CuYP2 (space group P4/nmm), r2SCAN structure; r2SCAN + spin-orbit coupling; mean Fermi velocity vF 10.7 ×10⁵ m/s
Rh2YGe2 (space group I4/mmm), r2SCAN structure; DFT-r2SCAN; mean Fermi velocity vF 5.66 ×10⁵ m/s
Pd15P2 (space group R-3), r2SCAN structure; DFT-HSE06; mean Fermi velocity vF 5.81 ×10⁵ m/s
La3Ge3Cl2 (space group C2/m), r2SCAN structure, axes b < c < a; LAK (remark: without dispersion, so weakly bound layers or chains may lie too far apart); mean Fermi velocity vF 3.78 ×10⁵ m/s
Hg4Ni (space group Im-3m), r2SCAN structure; r2SCAN + spin-orbit coupling; mean Fermi velocity vF 6.82 ×10⁵ m/s
Ba2N (space group R-3m), r2SCAN structure; DFT-PBEsol (remark: without dispersion, so weakly bound layers or chains may lie too far apart); mean Fermi velocity vF 3.06 ×10⁵ m/s
KCu4As2 (space group R-3m), r2SCAN structure; DFT-r2SCAN; mean Fermi velocity vF 6.90 ×10⁵ m/s
Sn4Ir4Sr3 (space group I-43m), r2SCAN structure; DFT-PBEsol; mean Fermi velocity vF 2.69 ×10⁵ m/s